First-principles data

A neutral Ta vacancy in TaPd6Bi (P4/mmm) (32-atom cell) was studied in vdW-DF3-opt1, where its N(E) within ~0.4 eV of E$_F$ equals 0.451 states/eV per atom.
Ni3Ti-type Pt$_3$Ti was studied in r²SCAN+SOC, where its N(E) within ~0.4 eV of E$_F$ equals 0.499 states/eV per atom.
Within LDA, Sn$_{\mathrm{Ge}}$ (9-fold site) in Y$_5$Ge$_6$ (Cmmm, No. 65) (1/18 substitution) is found to have a N(E) within ~0.4 eV of E$_F$ of 0.467 states/eV per atom.
Vac$_{\mathrm{S}}^{0}$ (site 3 of 4) in Bi$_5$S$_7$ (C2/m, No. 12) (36-site supercell) was studied in LDA, where its N(E) within ~0.4 eV of E$_F$ equals 0.223 states/eV per atom.